First-principles data

We ran r2SCAN on HSE06 geometries on the zinc–vacancy pair (Zn<sub>Si</sub>–Vac<sub>Si</sub>) in diamond cubic Si in Fd-3m, cubic (q = -1, S = 1/2, approximate Cs symmetry) and found that its integrated spin density summed over all Si sites is 1.00 electrons and its integrated spin density summed over all Zn sites is 0.00 electrons.

When the aluminum–silicon complex (Al<sub>Si</sub>–Si<sub>N</sub>) in beta-Si<sub>3</sub>N<sub>4</sub> (charge +4, Cs symmetry, local vibrational mode: the highest of 3, mostly of atoms other than the defect's Al, in a phonon gap) is calculated with r2SCAN, the kinetic energy distribution (KED) fraction for the more strongly contributing of 2 N atoms located 1.98 Å from the defect Al is 0.20, the fractional contribution to the mode's kinetic energy from the smaller contributor of 2 nitrogen atoms 1.98 Å from the defect's aluminum is 0.19, the fractional contribution to the mode kinetic energy from a N atom in the neighbourhood of the defect is 0.19, the fractional contribution to the mode kinetic energy from a Si atom in the neighbourhood of the defect is 0.08 and the fraction of the mode's kinetic energy on one N atom 1.82 Å from the defect Al atom is 0.03.

When the ligand transfer F* + AlCl(CH3)2 → Cl* + AlF(CH3)2, which hands Cl to a top Al atom (originally bonded to 3 O and 3 F; already with 2 Cl in place of as many F) on fluorinated (0001)-oriented alpha-phase Al<sub>2</sub>O<sub>3</sub>, fluorine areal density 15.3×10¹⁴ cm⁻² (1.37 nm² slab cell) is calculated with HSE06-D3(BJ)//r2SCAN+rVV10 (remark: r2SCAN+rVV10 missed its lab check on barriers; a lower path may exist; a surface atom is also pulled from its site; the product has a lower form), the overall energy barrier, desorption included (largest energy rise from any state to any later state) is 2.30 eV.

When the surface reaction CH<sub>2</sub>NH<sub>2</sub>_ads → CH<sub>2</sub>NH_ads + H_ads on single-crystal Ru(0001) is calculated with harmonic transition-state theory on RPBE//rev-vdW-DF2, the log₁₀ of the forward rate constant k<sub>f</sub> (s⁻¹) at 200 °C is 2.4, the log₁₀ of the forward rate constant k<sub>f</sub> (s⁻¹) at 300 °C is 4.3, the log₁₀ of the forward rate constant k<sub>f</sub> (s⁻¹) at 400 °C is 5.6 and the log10 of the backward rate constant in site⁻¹ s⁻¹ at 300 °C and unit coverages is 1.7.

We ran r2SCAN+rVV10 on a parallel bilayer of PtS2 on HfS2 in AbC CaB stacking (sites labeled bottom to top, uppercase for anions and lowercase for cations, strained to the same lattice parameter) (remark: not checked against measurements) and found that its relative stacking energy (AbC AbC taken as zero) is 85.69 meV per unit cell, its van der Waals gap (distance between facing atomic planes) is 3.640 Å and its potential step ΔV (upper minus lower vacuum) is 67.0 mV.

We ran B2GP-PLYP-D3(BJ)//ωB97X-D3(BJ) on the gas-phase dissociation IrBr(CO)2 → IrBr(CO) + CO (remark: not checked against measurements; includes a large, rough spin-orbit shift) and found that its 0 K bond dissociation energy is 2.83 eV.

We ran rev-vdW-DF2 on tBuCOOH adsorbed on TiN(111), with a full layer of O in the places of the next N (molecular adsorption, coverage 1.08 nm⁻²) (remark: not checked against measurements; an idealized termination; at best metastable, as a reacted form is lower in r2SCAN+rVV10; a bond of the surface opens) and found that its E<sub>ads</sub> (negative for stable adsorption) is -0.80 eV.

When the reaction Ru(tmm)(CO)3 → Ru(tmm)(CO)2* + CO (Ru(tmm)(CO)3 = tricarbonyl(trimethylenemethane)ruthenium) at a full inhibitor layer of acetic acid (bound by AcOH + OH* → C2H3O2* + H2O; 3.4 per nm²), less one molecule per cell, on a-SiO<sub>2</sub> slab with 4.1 surface OH per nm² (1.45 nm² supercell, gas pressure 10 Pa) is calculated with transition-state theory on HSE06-D3(BJ)//r2SCAN+rVV10 (remark: not checked against measurements; one patch of a glass that a learned potential made; the slab has a lower form; with estimated vibrations), the common logarithm of the forward reaction rate coefficient (per second, from the adsorbed state) at 250 °C is -5.1.